Ta₃Ru₄Al in P4/mmm / TM / density of states within about 0.4 eV of the Fermi energy 0.593 states/eV per atom
TiSnS₂Se₂ in P-3m1, substitutional Nb impurity at the Ti site, 1 out of 4 / B1WC (remark: doubtful) / total magnetic moment per cell 0.500 Bohr magnetons / max. atomic spin moment m_s 0.222 Bohr magnetons
Sc₂CrMnCSi₂ in Cm / PBEsol / volume 13.7 A^3/atom
In₇GaP₇Sb in Cm, neutral In self-interstitial, supercell size: 32 atoms, reference: pure elements / SG4 (remark: doubtful: it includes the strain energy of another functional's geometry) / defect formation enthalpy ΔH_f 2.27 eV